DFT results

crystal	case	theory	remark	formation energy of the added H (relative to H2 at 0 K, uncorrected) [eV]
orthorhombic (Pca2_1) Hf$_{0.5}$Zr$_{0.5}$O$_2$(111) ferroelectric capacitor with Ru(0001) electrodes at zero bias	6 cation planes thick, ordered alloy, hcp Ru strained to fit the film, abrupt single-domain model, polarization counted from cubic fluorite, polarized from bottom to top, with one added H atom in the top electrode, one per 45 Å², neutral cell	RPBE on r2SCAN+rVV10 geometries	not checked against measurements	0.39